DFT results

With HISS, we obtain for the (110) surface of MoRu3Al2 (space group P4/mmm) (8.4 Å film) a vacuum work function of 4.80 eV.
With hybrid DFT (HSE06), we obtain for the (001) surface of MgCo4Ge6 (space group I-42m) (4.3 Å film) a vacuum work function of 4.96 eV.
Calculations on a (100)-oriented surface of Ba3CaSr2 (space group Cmmm, No. 65) (16.6 Å film) with optB88-vdW yield a vacuum work function of 2.45 eV.
With HSE12, we obtain for the (100) surface of Fe3Al2B2 (space group Cmmm) (7.2 Å film) (remark: doubtful) a vacuum work function of 4.17 eV.
With DFT (PBEsol), we obtain for a (010)-oriented surface of In5Pd6Zn (space group C2/m, No. 12) (6.8 Å film) (remark: doubtful: the k-mesh, or the interpolation on it, may be too coarse) a vacuum work function of 4.47 eV.
Calculations on a (11-20)-oriented surface of InSSc2 (space group R3m, No. 160) (5.3 Å film) with rev-vdW-DF2 yield a vacuum work function of 3.58 eV.
With DFT (PBEsol), we obtain for a (11-20) thin film of BaCuSr2 (about 9 Å thick (on the ordered crystal's own axes), with Eu for the outermost Ba) a vacuum work function of 2.68 eV.
With DFT (LDA), we obtain for a (010)-oriented surface of AlCo2Zr2 (space group Immm, No. 71) (13.0 Å film) a vacuum work function of 4.44 eV.
Calculations on the (100) surface of InAu3Sn (space group Pmmn) (7.4 Å film) with BLYP yield a vacuum work function of 3.88 eV.
With DFT (PBEsol), we obtain for a (100)-oriented surface of C3Si2W (space group Imm2, No. 44) (4.6 Å film) a vacuum work function of 4.77 eV.
With hybrid DFT (HSE06), we obtain for a (11-20)-oriented surface of CHfNTa (space group P3m1, No. 156) (6.2 Å film) a vacuum work function of 3.85 eV.
With DFT (LDA), we obtain for a (100)-oriented surface of GaScY (space group P4/nmm, No. 129) (10.6 Å film) a vacuum work function of 2.53 eV.
Calculations on a (11-20)-oriented surface of Au2Cu3InSn6 (space group R-3, No. 148) (7.5 Å film) with DFT (PBEsol) yield a vacuum work function of 4.30 eV.
Calculations on a (11-20)-oriented surface of Co5Cu (space group P-6m2, No. 187) (7.4 Å film) with DFT (r2SCAN) yield a vacuum work function of 4.45 eV.
With DFT (PBEsol), we obtain for a (010)-oriented surface of GeNb2Ni2Si (space group Pmc2_1, No. 26) (21.3 Å film) a vacuum work function of 4.19 eV.
With DFT (LDA), we obtain for a (11-20)-oriented surface of Al4CuNi2 (space group R-3m, No. 166) (10.1 Å film) a vacuum work function of 4.82 eV.